DFT (LDA) gives the (110) surface of half-Heusler LuPtBi (F-43m) (9.2 Å film) an average nearest-neighbor distance of 2.737 Å, a film thickness (nucleus to nucleus) of 7.348 Å and a shortest interatomic distance d_min of 2.630 Å.
DFT (PBE) gives the (11-20) surface of LuF3 (P-3m1) (3.9 Å film) (remark: doubtful) a calculated minimum direct band gap of 6.617 eV.
DFT (r2SCAN) predicts that Sr substituting for Ac in Ac2ZnPb (Fm-3m) (1 in 16) has a unit-cell edge length a of 8.103 Å, an average distance from the dopant site to its 8 nearest neighbors of 3.523 Å and a change in average atomic volume of -0.117 %.
DFT (PBE) gives a neutral H interstitial in NbC (F-43m) (32-atom cell) a near-Fermi-level density of states (DOS, window half-width ≈ 0.4 eV) of 0.477 states/eV per atom.
DFT (PBE) predicts that a sheet of SnPtTeSSe2 (remark: doubtful) has an E_vac − E_VBM of 5.3 eV.
DFT (PBEsol) predicts that a neutral Se self-interstitial in trigonal Sn3S2Se (P-3m1) (24-atom host supercell) has a maximum displacement of a host atom from its unrelaxed position of 0.601 Å.
DFT (PBE) predicts that the (10-10) surface of hexagonal TiPdGe (P-62m) (9.6 Å thick) has an electron work function of 4.4 eV.
PBE+D3 predicts that the (11-20) surface of rhombohedral ordered Sn0.25Si0.25Ge0.5 (R3m) (hydrogen-terminated film, 8.2 Å thick) has an E_vac − E_CBM of 3.5 eV.
DFT (PBE) gives the (010) surface of monoclinic ordered Zr0.5Ti0.5S2 (P21/m) (7.3 Å thick) (remark: doubtful: it includes the strain energy of another functional's geometry) a γ_surf of 0.5 J m⁻².
DFT (PBEsol) gives a neutral missing Nb atom (next to 2 C and 4 N) in orthorhombic Ti2NbCN2 (Amm2) (24-atom host supercell) (remark: doubtful: it relaxed to a cell whose proportions differ from the given one's by over 8%) a near-Fermi-level density of states (DOS, window half-width ≈ 0.4 eV) of 0.344 states/eV per atom.
DFT (r2SCAN) gives orthorhombic Pd2InSb (Pmn21) a calculated bandgap of 0.0 eV.
DFT (PBEsol) gives the (101) surface of tetragonal Ba122 (3.8 Å thick) (remark: doubtful) a calculated bandgap of 0.0 eV. When bulk BaFe2As2 (phase not stated) is measured, the band gap is 0 eV (a metal, no gap).